First-principles data

HSE gives C₈H₇N₅O₂ [P1̄] a computed band gap Eg of 3.34 eV.

HSE predicts that CsAgZrSe2S [P21/m] has a computed band gap Eg of 1.63 eV.

HSE predicts that Ba₂CeThP₄ [P2/m] has a computed band gap Eg of 0.87 eV.

HSE gives Na₂Mg(H₂P₂O₇)₂·4H₂O [P2₁/m] a computed band gap Eg of 7.34 eV.

r²SCAN predicts that Li4Au2PbGe [P-4m2] has a computed band gap Eg of 0.00 eV.

HSE gives YBiO₂Se [P2₁/m] a computed band gap Eg of 2.87 eV.

HSE gives NiSbO₂ [C222₁] a computed band gap Eg of 0.83 eV.

HSE predicts that Cs₄LaPm₃Se₈ [R3̄m] (remark: 4f levels left out) has a computed band gap Eg of 2.64 eV.

r²SCAN gives Y₅Co₅In [Cmcm] a computed band gap Eg of 0.00 eV.

r²SCAN gives G-phase Sc₆Ni₇Al₁₆ a computed band gap Eg of 0.00 eV.

r²SCAN gives CrIr₂Zn₂ [I4/mmm] a computed band gap Eg of 0.00 eV.

HSE predicts that Sn₂(BF₄)F₃ [Pnma] has a computed band gap Eg of 5.41 eV.

r²SCAN gives Ti2CoNiPt2Al2 [P-4m2] a computed band gap Eg of 0.00 eV.

HSE gives K2SrCaF6 [P21/c] a computed band gap Eg of 8.70 eV.

HSE gives C₄H₁₀Al₃FNO₁₃P₃ [P1̄] a computed band gap Eg of 6.77 eV.

HSE gives Zr2NiGeSi [C2/m] a computed band gap Eg of 0.00 eV.

HSE gives K₂LiPuBr₆ [P2₁/c] a computed band gap Eg of 3.44 eV.

r²SCAN gives Zr8C3ON4 [R-3m] a computed band gap Eg of 0.00 eV.

HSE gives CrAm₂SbO₇ [Imma] a computed band gap Eg of 2.38 eV.

HSE gives N₂H₄·H₂O [P3₁21] a computed band gap Eg of 6.40 eV.

r²SCAN predicts that MoPd9Zn2 [P4/mmm] has a computed band gap Eg of 0.00 eV.

r²SCAN predicts that Zr₂Ru₅Si₃ [Cmc2₁] has a computed band gap Eg of 0.00 eV.

HSE predicts that Ce₃ScO₄Br₄ [Amm2] has a computed band gap Eg of 3.41 eV.

r²SCAN+rVV10 gives Ba2In2Bi5 [P4/mmm] a computed band gap Eg of 0.00 eV.

HSE predicts that Mo3Te4Se2 [P-6m2] has a computed band gap Eg of 0.64 eV.

HSE predicts that Cs₂LiInCl₆ [R3̄m] has a computed band gap Eg of 4.83 eV.

r²SCAN predicts that Co₄Au₂Si₇ [C2/m] has a computed band gap Eg of 0.00 eV.

HSE predicts that Ag₃NiBr₈ [C2/m] has a computed band gap Eg of 0.32 eV.

r²SCAN+rVV10 gives K₂ScPaTe₄ [P2/m] a computed band gap Eg of 0.00 eV.

HSE predicts that Cs₄Ge₃Br₁₀ [I4/mmm] has a computed band gap Eg of 1.26 eV.

HSE gives C₁₂H₃₆AlCl₃O₆S₆ [R3̄] a computed band gap Eg of 5.47 eV.

HSE gives Cs₂KCd₂Cl₇ [I4/mmm] a computed band gap Eg of 3.88 eV.